Simulation summary

r2SCAN+rVV10 run on Al-doped m-ZrO2 (P21/c, 6.25% cation substitution, charge-compensating vacancies at 1.56% of O sites, dopants sequentially filling neighboring cation planes normal to the polar-phase b axis), stress-free, Zr30Al2O63 cell (remark: not checked against measurements) finished: mean electronic dielectric constant = 4.74
transition-state theory on optB88-vdW//r2SCAN+rVV10 run on bare Co(0001), reaction [C6H5N]H* + CoCp2 → [C6H5N]Co(C5H5)* + CpH (CoCp2 = bis(cyclopentadienyl)cobalt) at a full inhibitor layer of aniline (bound by aniline → C6H6N* + ½ H2; 2.0 per nm²), less one molecule per cell,, 1.47 nm² cell, gas at 10 Pa (remark: not checked against measurements; a structure isn't fully relaxed; from a constrained structure, not a true saddle; the final products' energy is unknown; with estimated vibrations) finished: log10 of the net rate per site in s⁻¹ at 150 °C, for this reaction in the absence of competing ones = -21.8, log10 of the net rate per site in s⁻¹ at 250 °C, for this reaction in the absence of competing ones = -17.4, log10 of the net rate per site in s⁻¹ at 350 °C, for this reaction in the absence of competing ones = -14.8
transition-state theory on optB88-vdW//r2SCAN+rVV10 run on amorphous TiO2 surface bearing 4.1 OH groups per nm², reaction Hf(OtBu)4 → Hf(OtBu)3* + OtBu* (Hf(OtBu)4 = tetrakis(tert-butoxo)hafnium), 1.46 nm² cell, gas at 10 Pa (remark: r2SCAN+rVV10 missed its lab check on sticking probabilities; crowded by its periodic images; one patch of a glass that a learned potential made; the product can fall back, so it assumes a further step that takes 1 s; the product is barely a minimum) finished: log10 of the net rate per site in s⁻¹ at 150 °C, for this reaction in the absence of competing ones = -2.6, log10 of the net rate per site in s⁻¹ at 250 °C, for this reaction in the absence of competing ones = -1.9, log10 of the net rate per site in s⁻¹ at 350 °C, for this reaction in the absence of competing ones = -1.5, log10 of the net rate per site in s⁻¹ at 450 °C, for this reaction in the absence of competing ones = -1.5
transition-state theory on RPBE with r2SCAN+rVV10's prefactor run on isolated Sb adatom on Ag(111) (remark: the same calculation in r2SCAN+rVV10 missed its lab check on barriers; only a scale, as the barrier is under 3 kT) finished: single-path hopping rate in the most favourable direction at 25 °C = 2e+11 s⁻¹, single-path hopping rate in the most favourable direction at 100 °C = 3.1e+11 s⁻¹, single-path hopping rate in the most favourable direction at 250 °C = 5e+11 s⁻¹, single-path hopping rate in the most favourable direction at 400 °C = 6.5e+11 s⁻¹
rev-vdW-DF2//r2SCAN+rVV10 run on F-terminated Si(100)-(2×1) (one F per dimer atom), etch step (*Si)2(*SiF)SnF + HF(g) → (*Si)2SnF2 + *SiHF (HF breaking the Sn-Si dimer bond; Sn in place of the reacting Si atom), 1.18 nm² cell (remark: r2SCAN+rVV10 missed its lab check on barriers) finished: E(TS) − E(adsorbed reactants) = 1.05 eV, ETS (relative to separated reactants) = 0.76 eV, reverse activation barrier = 1.28 eV
LAK on r2SCAN geometries run on amorphous In-Zn oxide (In:Zn = 1:1), In atom (bonded to 5 O; to 6 O without the defect; 2.33 Å from the defect) at an O vacancy (charge +2; the missing O was bonded to 2 In and 1 Zn; nearest metals In at 2.1 Å, Zn at 2.2 Å, In at 2.3 Å, Zn at 2.9 Å and In at 2.9 Å) (remark: such values missed their lab check, which had only other elements; a learned potential made the glass) finished: ¹¹⁵In NQCC (C_Q) = 216 MHz
binary-encounter-Bethe (BEB) theory on Hartree-Fock orbitals with an ωB97M-V threshold run on gaseous SnMeBr2, name: dibromo(methyl)tin (remark: not checked against measurements) finished: k_ion (Maxwellian electrons, kBT = 2 eV) = 5.5e-16 m³/s, k_ion (Maxwellian electrons, kBT = 3 eV) = 4.1e-15 m³/s, k_ion (Maxwellian electrons, kBT = 5 eV) = 2.5e-14 m³/s, k_ion (Maxwellian electrons, kBT = 10 eV) = 1.2e-13 m³/s
r2SCAN+rVV10 run on a 5-layer stack of WS2 in AbA BcB CaC BcB CbC stacking, sites lettered from the bottom, anions in capitals (remark: not checked against measurements) finished: E_CBM(0.53 Γ→K) − E_vac (top side) = -4.054 eV, layer-resolved CBM weight (layer 1, numbered bottom to top) = 12 %, layer-resolved CBM weight (layer 2, numbered bottom to top) = 22 %, layer-resolved CBM weight (layer 3, numbered bottom to top) = 22 %, layer-resolved CBM weight (layer 4, numbered bottom to top) = 29 %, layer-resolved CBM weight (layer 5, numbered bottom to top) = 14 %
DD-RSH-CAM + a hydrogenic model with r2SCAN's band mass run on zinc blende AlAs (No. 216), potassium interstitial (K(i)) (remark: a lower state may be missing; this method missed its lab check) finished: ε(1+/0) − Ev = 2.19 eV, Ec − ε(1+/0) = 0.04 eV
rev-vdW-DF2//r2SCAN+rVV10 run on otherwise H-terminated Si0.5Ge0.5(001)-(2×1), coherently strained to Si (−2.0% strain), reaction Ge2H6(g) → GeH3* + GeH3* (dissociative adsorption; GeH3 goes to the Si atom and GeH3 to the Ge atom) at the two atoms of one dimer (bare Si and bare Ge), 2.36 nm² cell (remark: not checked against measurements; one random arrangement of the alloy; other bonds change too; the product isn't quite the equation's) finished: product energy referenced to the separated reactants = -0.80 eV
harmonic transition-state theory on rev-vdW-DF2 run on the reaction Ni(CO)* → Ni* + CO* on Si-terminated NiSi2(111) (remark: this method missed its lab check on barriers; no saddle was found on the path) finished: base-10 logarithm of the forward reaction rate constant in s⁻¹ at 200 °C = -1.1, base-10 logarithm of the forward reaction rate constant in s⁻¹ at 300 °C = 1.4, base-10 logarithm of the forward reaction rate constant in s⁻¹ at 400 °C = 3.3, log10(k_rev/s⁻¹) at 300 °C, per site at unit coverages = 12.5
r²SCAN run on Σ33 (225)[1-10] symmetric tilt grain boundary in rock-salt TiN finished: minimum N-N internuclear distance = 2.54 Å, nearest-neighbour N–Ti spacing (minimum) = 1.90 Å, minimum Ti-Ti internuclear distance = 2.67 Å
DD-RSH-CAM run on wurtzite AlN, gadolinium-on-aluminum substitution (Gd(Al)) finished: full width at half maximum of the emission band at room temperature for electron capture at charge +1 = 0.61 eV
ωB97X-D3(BJ) run on gaseous HfCl4(py), name: tetrachloro(pyridine)hafnium finished: Hirshfeld charge on Hf = 0.59 e, least positive Hirshfeld charge at a single Cl center = -0.22 e, maximum Hirshfeld partial charge among the Cl atoms = -0.20 e, Hirshfeld charge on the pyridine ligand = 0.25 e
r²SCAN run on amorphous In-Ga-Zn oxide (In:Ga:Zn = 3:1:1), 13 O atoms (those within 4 Å of the defect) at an O vacancy (charge +2; the missing O was bonded to 2 In and 2 Zn; nearest metals In at 2.2 Å, In at 2.3 Å, Zn at 2.4 Å, Zn at 2.8 Å and Zn at 3.0 Å) (remark: not checked against measurements; a learned potential made the glass; without the cell's charged background, about 0.2 eV higher per unit of positive charge) finished: mean initial-state ΔEB(O 1s) relative to the same atoms with no defect = 0.20 eV
ωB97M-V with measured sublimation enthalpies run on reaction MoO2(acac)2(g) + 4 NH3(g) → Mo(s) + 4 HCN(g) + 6 CO(g) + 11 H2(g), acac: acetylacetonate (remark: this method missed its lab check) finished: reaction enthalpy at 298 K = 13.43 eV